Simulation summary

## NaBa3O2 (P21/m)
r2SCAN results
volume: 43.3 Å³ per atom

## L12 Fe3Ga(221)
r2SCAN results
work function: 4.35 eV

## Er2Si2O7 (C2/m)
HSE06 results
electronic permittivity: 2.95
lowest optical vibration at Γ: 90 cm⁻¹
highest vibration at Γ, with the longitudinal shift: 1165 cm⁻¹

## Y3ScS6 (Pnnm, #58)
HSE06 results
computed least direct gap: 1.39 eV
computed band gap with spin-orbit coupling: 1.38 eV

## Ba2CuSn3 (Fmmm, #69)
r2SCAN+rVV10 results
formation energy: -0.65 eV per atom

## MgCd2Te3 (Cc, #9)
r2SCAN results
remark: the doped crystal may be unstable
electron-phonon coupling λ with 0.1 electrons per atom in r2SCAN: 0.84
logarithmic mean energy of the phonons that couple with 0.1 electrons per atom in r2SCAN: 3.9 meV
superconducting temperature by anisotropic theory with 0.1 electrons per atom in r2SCAN: 2.2 K
superconducting temperature with 0.1 electrons per atom in r2SCAN: 2.2 K

## indium antimonate (P2_1/c, #14)
DD-r2SCANH with spin-orbit coupling results
computed band gap: 3.82 eV

## LaPd4In2 (I4/mmm, #139)
r2SCAN results
density: 9.78 g/cm³
energy above competing phases: 0 meV/atom
cohesive energy: 4.34 eV/atom
states at Fermi level: 0.44 per eV per atom

## ScAg2Al (Fm-3m)
r2SCAN results
spin polarisation of the current, negative for the minority spin: 0.00 %
lowest plasma frequency of any direction: 4.90 eV
highest plasma frequency of any direction: 4.90 eV
resistivity times mean free path: 14.2 10⁻¹⁶ Ω m²
resistivity times mean free path, along the best axis: 14.2 10⁻¹⁶ Ω m²
resistivity times mean free path, along the worst axis: 14.2 10⁻¹⁶ Ω m²

## Hf4PdC3(0001) (R-3m, #166)
r2SCAN results
surface energy: 1.68 J/m²

## Fe3Al2B2 (Cmmm, #65)
r2SCAN results
bulk modulus: 173 GPa

## chromium antimonate (Cmmm, #65), temperature: 300
HSE06 results
share of the heat-carrying phonons' scattering that is by four-phonon collisions at 300 K by the Boltzmann equation in HSE06: 3.0 %
free path beyond which half of the heat is carried at 300 K by the Boltzmann equation in HSE06: 96.6 nm